Simulation summary

formula, space group, case, theory, remark, result
interstitial Li atom in low-density a-SiO2, -, midgap Fermi level, DD-PBE0 on r2SCAN geometries, not checked against measurements; the glass is a bond-switching model, most stable charge state 1 e
an extra Co atom in organosilicate glass (SiCOH) with one methyl group to each Si, -, Fermi level at mid-gap, DD-PBE0 on r2SCAN geometries, not checked against measurements; the glass is a bond-switching model; a higher charge may be more stable, most stable charge state 1 e
added Al atom in a-WO3, -, midgap Fermi level, DD-PBE0 on r2SCAN geometries, not checked against measurements; a learned potential made the glass, most stable charge state 3 e
an extra Li atom in borophosphosilicate glass with three B and two P to 14 Si, -, Fermi level at mid-gap, r2SCAN+rVV10 on r2SCAN geometries, not checked against measurements; the glass is a bond-switching model, most stable charge state 1 e
interstitial Al atom in borosilicate glass with a B:Si ratio of 4:15, -, midgap Fermi level, r2SCAN, not checked against measurements; the glass is a bond-switching model, most stable charge state 1 e
SiC, P63mc, "Cu on Si's site at the C core of the basal 90° Shockley partial, 4H polytype, Burgers vector 1/3⟨1-100⟩, line along ⟨11-20⟩, glide plane (0001), core structure: glide set, with the double-period reconstruction, one defect per 12.3 Å of line", HSE06 on r2SCAN geometries, not checked against measurements, "most stable charge state (at the core, Fermi level at mid-gap) -1 e; most stable charge state (in the bulk, Fermi level at mid-gap) -1 e; transition level above the bulk valence band (0/-1, at the core) 1.28 eV; transition level above the bulk valence band (-1/-2, at the core) 2.31 eV; transition level above the bulk valence band (+1/0, in the bulk) 0.05 eV; transition level above the bulk valence band (0/-1, in the bulk) 1.23 eV"
an extra Li atom in borosilicate glass with four B to 15 Si, -, Fermi level at mid-gap, r2SCAN+rVV10 on r2SCAN geometries, not checked against measurements; the glass is a bond-switching model, most stable charge state 1 e
Si, Fd-3m, "interstitial O at the Lomer edge dislocation, Burgers vector 1/2⟨110⟩, line along ⟨110⟩, glide plane (001), core structure: 5/7 ring, one defect per 15.4 Å of line", HSE06 on r2SCAN geometries, not checked against measurements; the crystal between the cell's cores is strongly sheared, "most stable charge state (at the core, Fermi level at mid-gap) 0.00 e; most stable charge state (in the bulk, Fermi level at mid-gap) 0.00 e"
added Ni atom in a-Al2O3, -, midgap Fermi level, r2SCAN, not checked against measurements; a learned potential made the glass, most stable charge state 1 e
added Y atom in a-Al2O3, -, midgap Fermi level, PBEsol on r2SCAN geometries, not checked against measurements; a learned potential made the glass, most stable charge state 3 e
added Zn atom in a-Ta2O5, -, midgap Fermi level, PBEsol on r2SCAN geometries, not checked against measurements; a learned potential made the glass, most stable charge state 2 e
GaN, P63mc, "As on N's site at the threading edge (a-type) dislocation, Burgers vector 1/3⟨11-20⟩, line along [0001], glide plane (1-100), core structure: 5/7 ring, one defect per 10.4 Å of line", HSE06 on r2SCAN geometries, not checked against measurements, "most stable charge state (at the core, Fermi level 51% of the way up the gap) 2 e; most stable charge state (in the bulk, Fermi level 51% of the way up the gap) 0.00 e; transition level above the bulk valence band (+2/+1, at the core) 1.80 eV; transition level above the bulk valence band (+1/0, at the core) 2.00 eV; transition level above the bulk valence band (+1/0, in the bulk) 0.36 eV"